Computed values

* L12 AlFe3: DFT-PBEsol lattice constant a 3.599 Å, density 6.929 g/cm³, mean distance to the nearest neighbour 2.545 Å, shortest distance between two atoms 2.545 Å [measured: AlFe3 (Fm-3m): density = 6.7 g/cm³]
* SnSi3 (P3m1): DFT-PBE lattice constant a 4.054 Å, lattice constant c 6.732 Å, density 3.518 g/cm³, mean distance to the nearest neighbour 2.438 Å, mean distance from Sn to its 4 nearest neighbours 2.566 Å
* ZnSiN2 (Cm), Au on the Zn site, ε_biaxial = +3%, strain plane (11-20) in the ordered-cell basis, Au doping level 25%: DFT-PBE lattice constant a 5.482 Å, lattice constant b 3.018 Å, lattice constant c 5.429 Å, mean distance from the doped site to its 4 nearest neighbours 2.201 Å, change in volume per atom -0.237 %
* Ge5Si (P3m1): DFT-PBEsol lattice constant a 3.991 Å, lattice constant c 9.761 Å